DFT results

Formula & Symmetry & System & Theory & γ$_{surf}$ [J/m^2] \\
\hline
ordered Ba$_{0.8}$Sr$_{0.2}$F$_2$(120) surface & I4/m & top layer Ba$_4$SrF$_{10}$, then Ba$_4$SrF$_{10}$ & r2SCAN & 0.52 \\